Task: estimate the DFT-r2SCAN result for BaCa5Ga2O2 [I4/mmm] (remark: doubtful: the cell and its end members may not have kept one structure).
Answer: energy of mixing from Ca3GaO and Ba3GaO in the Pm-3m structure 35.84 meV/atom